Calculated properties

Calculations on an additional cobalt atom in the amorphous Nb2O5 matrix (q = 0, average of the lowest-energy sites of the cells) with r²SCAN+rVV10 on r²SCAN geometries (remark: not checked against measurements; a learned potential made the glass; charge or spin leaves the guest in some cells) yield an E_sol (ref. bulk Co) of 0.70 eV and an E_sol vs. isolated Co atom of -4.20 eV.
With PBEsol on r²SCAN geometries, we obtain for an additional rhodium atom in the amorphous Sc2O3 matrix (charge -1, Fermi level at the gap centre, ⟨lowest-energy site⟩ averaged over the simulation cells) (remark: not checked against measurements; a learned potential made the glass; the glass settled further in some cells) an E_sol (ref. bulk Rh) of 3.06 eV and an E_sol vs. isolated Rh atom of -3.61 eV.
With r2SCAN meta-GGA, we obtain for one P atom captured by the Al monovacancy in platinum dialuminide (PtAl2) in Fm-3m, No. 225 (P coordinated by 4 Pt and 6 Al, vacancy formation energy included, P from PH3 releasing H2, removed Al referenced to elemental Al) (remark: not checked against measurements) a dissolution energy neglecting zero-point vibrations of 0.90 eV and a zero-point-corrected energy of solution ΔE_sol of 0.70 eV.
With optB86b-vdW on r²SCAN geometries, we obtain for a Zr dopant on an Ir site (Zr_Ir) in iridium monosilicide (IrSi) in Pnma, No. 62 (remark: not checked against measurements; may not be converged with the cell's size) a Zr impurity formation energy, referenced to bulk Zr and bulk Ir of 0.30 eV.
With DD-PBE0 on r²SCAN geometries, we obtain for an additional nickel atom in the amorphous As2Se3 matrix (charge +3, Fermi level at the gap centre, ⟨lowest-energy site⟩ averaged over the simulation cells) (remark: not checked against measurements; a learned potential made the glass; charge or spin leaves the guest in some cells; an electronic state is unsure; the guest binds to a flaw of the glass in some cells) an E_sol vs. isolated Ni atom of -2.43 eV.
Calculations on a Cd dopant on a Ni site (Cd_Ni) in nickel monosilicide (NiSi) in Pnma, No. 62 with RPBE on r²SCAN geometries (remark: not checked against measurements) yield a Cd impurity formation energy, referenced to bulk Cd and bulk Ni of 3.46 eV.
With PBEsol on rescaled r²SCAN geometries, we obtain for an interstitial Br atom (Br_i) in copper (Cu) in Fm-3m, No. 225 (preferred site, Br from HBr with H2 evolution) (remark: not checked against measurements; the small cell strains the interstitial, raising its energy) a dissolution energy neglecting zero-point vibrations of 5.90 eV and a heat of solution with the ZPE correction calculated in r2SCAN of 5.91 eV.
With PBEsol on r²SCAN geometries, we obtain for an Au dopant on a Ti site (Au_Ti) in Ti2AlN in P6_3/mmc, No. 194 (remark: not checked against measurements) an Au impurity formation energy, referenced to bulk Au and bulk Ti of 2.92 eV.